At the DFT-r2SCAN level, Sr<sub>2</sub>Cu(BO<sub>3</sub>)<sub>2</sub> (C2/m) shows a minimum B–O interatomic distance of 1.35 Å, a minimum Cu–O interatomic distance of 1.94 Å and a minimum Sr–O interatomic distance of 2.51 Å.